Calculated properties

Calculations on a Hf atom (in C3H9HfNO; bonded to N and O, and to 3 O of the surface) of the adsorbed product of the step (O)2Hf(NEtMe)2* + H2O → (O)2Hf(NEtMe)(OH)* + HNEtMe (earlier: Hf(NEtMe)4 binds at O-H and loses NEtMe as HNEtMe, then the grafted group loses NEtMe as HNEtMe to another O-H) on hydroxylated monoclinic HfO2(-111) surface (2.3 terminal OH/nm², 2.3 bridging OH/nm²) (surface coverage 0.76 nm⁻²) with r2SCAN ΔSCF on r2SCAN+rVV10 geometries (remark: its lab check passed, but had no case like this; its calibration, in a metal, may not carry over; the product may have lower forms; less sure for a transition metal in a compound) yield a core-level Hf 4f7/2 binding energy (from the vacuum level of the adsorbate-free surface, calibrated to one measured line) of 20.81 eV.